First-principles data

Q: What does mTASK give for rhombohedral vanadium trioxide?
A: The magnetic moment per atom is 0.80 Bohr magnetons per atom.

Task: estimate the DFT (LDA) result for Ruddlesden-Popper dibarium stannate (+2% uniaxial strain along [110]).
Answer: photon energy at which the absorption coefficient reaches 10 μm⁻¹ 3.892 eV, R(589 nm) 14.49 %, index of refraction n for 589 nm light 2.229, extinction coefficient at 589 nm 0.000, index of refraction n for 193 nm light 2.240 and extinction coefficient at 193 nm 1.049